First-principles data

DFT-LDA gives a neutral P-on-Al antisite in zinc-blende AlP [F-43m] (54-atom cell, P-rich) (remark: doubtful: it includes the strain energy of another functional's geometry) a formation energy E$_{f}$ of 1.6 eV.

WC predicts that a neutral vacancy on the Sb sublattice in anti-Th3P4-type La$_{4}$Sb$_{3}$ (lanthanum-rich, 28 atoms/cell) (remark: doubtful: it includes the strain energy of another functional's geometry) has a formation energy E$_{f}$ of 1.2 eV.

DFT (PBEsol) gives a neutral vacancy on the Zr sublattice in polar orthorhombic ZrO$_{2}$ (oxygen-rich, 24 atoms/cell) a formation energy E$_{f}$ of 5.6 eV.

PET-OMat-S (machine-learned potential) predicts that a neutral vacancy on the La sublattice in LaCuOSe [P4/nmm] (32-atom supercell, referenced to the pure elements) has a formation energy E$_{f}$ of 7.9 eV.

DFT (PBE) predicts that a neutral N interstitial in Mo2AlC MAX phase [P63/mmc] (32-atom cell, from the pure elements) has a formation energy E$_{f}$ of -0.8 eV.

MACE-MPA-0 (machine-learned potential) gives a neutral vacancy on the Zn sublattice (site 5 of 6) in ordered ZnSe$_{0.5}$Te$_{0.5}$ [P3m1] (36-atom supercell, referenced to the pure elements) a formation energy E$_{f}$ of 2.1 eV.

MACE-MPA-0+D3(BJ) (machine-learned potential) predicts that a neutral S-on-Ge antisite defect in a sheet of GeS (germanium-rich, 32 atoms/cell) has a formation energy E$_{f}$ of 1.9 eV.

SCAN predicts that a neutral interstitial Li atom in ordered Sn$_{0.25}$Ge$_{0.75}$ [P$\bar{4}$m2] (tin-rich, 32 atoms/cell) (remark: doubtful: it includes the strain energy of another functional's geometry) has a formation energy E$_{f}$ of -0.3 eV.